{"formula": "GaSi5", "sg": "P-6m2, #187", "xc": "RPA@r2SCAN", "formation energy [eV/atom]": 0.61}
{"formula": "LaTlO3", "sg": "P6_3/mmc, #194", "xc": "SevenNet-0 (machine-learned potential)", "bulk modulus [GPa]": 103}